Computed values

According to r2SCAN+rVV10, the reaction Mo(CO)5* + H2 → Mo(CO)4(H2)* + CO on amorphous Ta2O5 with 4.7 OH groups per square nanometer and the Mo(CO)5 adsorbate left when Mo(CO)6 reacts and CO leaves (1.27 nm² cell) (remark: not checked against measurements; one patch of a glass that a learned potential made; the ligand could probably leave far faster unaided; the reference surface relaxed to a lower form; the saddle may be that of another motion; the slab has a lower form) has a transition-state level, with the zero of energy at the separated reactants of 0.95 eV.

At the rev-vdW-DF2//r2SCAN+rVV10 level, the reaction MoCl5 → MoCl5* (between the inhibitors) at a full inhibitor layer of methanethiol (bound by MeSH → CH3S* + ½ H2; 6.2 per nm²), less one molecule per cell, on TiN (100), bare (1.78 nm² supercell) (remark: not checked against measurements; the top may be a constrained point on the way into the layer) shows a transition-state level, with the zero of energy at the separated reactants of -0.98 eV.

At the rev-vdW-DF2//r2SCAN+rVV10 level, the reaction [C6H13S]* + HfCp(NMe2)3 → NMe2* + [C6H13S]Hf(C5H5)(NMe2)2 (HfCp(NMe2)3 = (cyclopentadienyl)tris(dimethylamido)hafnium) at a full inhibitor layer of hexanethiol (bound by HexSH + OH* → C6H13S* + H2O; 4.2 per nm²), less one molecule per cell, on a-HfO$_{2}$ with an OH site density of 6.7 sites/nm² (1.19 nm² supercell) (remark: not checked against measurements; from a constrained structure, not a true saddle; one patch of a glass that a learned potential made) shows a transition-state level, with the zero of energy at the separated reactants of 1.03 eV and a barrier height measured from the adsorbed state of 1.86 eV.

At the rev-vdW-DF2//r2SCAN+rVV10 level, the reaction N-H* + MoCl5 → N-MoCl4* + HCl at a full inhibitor layer of 1,2-ethanedithiol (bound by ethanedithiol + NH2* → C2H5S2* + NH3; 3.4 per nm²), less one molecule per cell, on non-crystalline Si$_{3}$N$_{4}$ with 4.3 surface NH$_{2}$ and 4.3 surface NH per square nanometer (1.16 nm² supercell) (remark: not checked against measurements; an unconfirmed saddle; its edge-sharing tetrahedra may be unusually reactive; one patch of a glass that a learned potential made; the reference layer relaxed to a lower form; the slab has a lower form) shows a transition-state level, with the zero of energy at the separated reactants of 0.07 eV, a barrier height measured from the adsorbed state of 1.27 eV and a change in transition-state energy due to the inhibitor (inhibited − uninhibited, most favorable site on each) of 0.91 eV.

According to optB88-vdW//r2SCAN+rVV10, the reaction HfCl4 → HfCl3* + Cl* at a full inhibitor layer of CF3COOH (bound by CF3COOH → C2OF3* + O* + ½ H2; 3.4 per nm²) on bare W(110) slab (1.48 nm² supercell) (remark: not checked against measurements; from a constrained structure, not a true saddle) has a transition-state level, with the zero of energy at the separated reactants of -1.09 eV, a barrier height measured from the adsorbed state of 0.06 eV and a change in transition-state energy due to the inhibitor (inhibited − uninhibited, most favorable site on each) of 1.36 eV.

According to optB88-vdW//r2SCAN+rVV10, the reaction O-H* + Ru(tmm)(CO)3 → O-Ru(CO)3(tmm·H)* (Ru(tmm)(CO)3 = tricarbonyl(trimethylenemethane)ruthenium) at a full inhibitor layer of butyltrihydroxysilane (bound by Si(nBu)(OH)3 → SiC4H11O3* + H*; 2.8 per nm²), less one molecule per cell, on methylated amorphous SiO$_{2}$ as a model for SiOCH, with 2.8 Si–CH$_{3}$ nm⁻² and 1.4 OH nm⁻² (1.45 nm² supercell) (remark: not checked against measurements; a higher saddle may lie on the way; a surface atom is drawn up, over an unknown barrier; an unconfirmed saddle; one patch of a glass that a learned potential made; the slab may have a lower form) has a transition-state level, with the zero of energy at the separated reactants of 0.73 eV, a barrier height measured from the adsorbed state of 1.73 eV and a change in transition-state energy due to the inhibitor (inhibited − uninhibited, most favorable site on each) of 0.51 eV.

At the optB88-vdW//r2SCAN+rVV10 level, the reaction Hf(NMe2)4 → Hf(NMe2)3* + NMe2* (Hf(NMe2)4 = tetrakis(dimethylamido)hafnium) at a full inhibitor layer of acetic acid (bound by AcOH → C2H3O2* + ½ H2; 7.6 per nm²), less one molecule per cell, on bare Ru(0001) slab (1.57 nm² supercell) (remark: not checked against measurements; a surface atom is drawn up, over an unknown barrier; from a constrained structure, not a true saddle) shows a transition-state level, with the zero of energy at the separated reactants of 4.22 eV, a barrier height measured from the adsorbed state of 5.01 eV and a change in transition-state energy due to the inhibitor (inhibited − uninhibited, most favorable site on each) of 6.78 eV.

At the r2SCAN+rVV10 level, the reaction [C6H5N]H* + AlMe3 → [C6H5N]AlMe2* + CH4 (AlMe3 = trimethylaluminium) at a full inhibitor layer of aniline (bound by aniline + OH* → C6H6N* + H2O; 4.5 per nm²), less one molecule per cell, on a-Al$_{2}$O$_{3}$ with an OH site density of 7.2 sites/nm² (1.11 nm² supercell) (remark: not checked against measurements; one patch of a glass that a learned potential made; the slab has a lower form) shows a transition-state level, with the zero of energy at the separated reactants of -0.03 eV, a barrier height measured from the adsorbed state of 0.98 eV, a ΔE, separated reactants → adsorbed products of -1.24 eV and an energy of the separated products relative to the separated reactants of -1.25 eV.